optB88-vdW//rev-vdW-DF2 run on Mo(OH)Cl4* → MoOCl4* + H* on the Mo/Si-terminated (110) surface of tetragonal MoSi2 (remark: the same calculation in rev-vdW-DF2 missed its lab check) finished: energy barrier for the surface reaction from the adsorbed initial state = 1.38 eV
HSE06 ΔSCF run on amorphous ZrO2/amorphous SiO2 heterostructure, Zr atom (bonded to 6 O at 1.95 to 2.21 Å; 0.1 Å into the amorphous ZrO2 from the interface) in a stack (remark: atoms' shifts narrowly missed their lab check; one small model of the interface) finished: E_B − ⟨E_B⟩ for Zr 3d (average taken inside the amorphous ZrO2) = 0.08 eV
PBE0-D3(BJ)/SMD//B3LYP-D4 run on SiON wet-etch step in which H3PO4 cleaves the Si-O bond of the model cluster Si(OSiH3)2(NH2)-OSiH3 in water, associative pathway, 3 additional explicit waters, etchant concentration 1 mol/L (remark: this method missed its lab check) finished: ΔG(separated reactants → reactant complex) at 25 °C = 4.9 kJ mol⁻¹, Gibbs free energy of the first transition state (Si-O bond formation and H transfer) relative to the separated reactants at 25 °C = 42.7 kJ mol⁻¹, Gibbs free energy of the first intermediate (adduct) relative to the separated reactants at 25 °C = -20.6 kJ mol⁻¹, ΔG‡(TS2) with respect to the separated reactants for Si–O bond formation at 25 °C = 28.8 kJ mol⁻¹, ΔG of the second intermediate vs. separated reactants (adduct, 25 °C) = 5.0 kJ mol⁻¹, G_rel of the 3rd TS (3 H transfers, T = 25 °C, separated reactants as reference) = 20.8 kJ mol⁻¹
transition-state theory on CCSD(T)//PBE0-D3(BJ) with Lindemann falloff run on gas-phase reaction HMe-amd → CH3NCCH2 + CH3NH2, HMe-amd: N,N'-dimethylacetamidine (remark: the same calculation in ωB97M-V missed its lab check on main-group rates) finished: log10(k/s⁻¹) at 300 °C and 100 Pa N2 = -16.0